{"compound": "GaAsO4", "space_group": "P21/c", "method": "r²SCAN", "modulus of rigidity (G) [GPa]": 51, "E [GPa]": 131}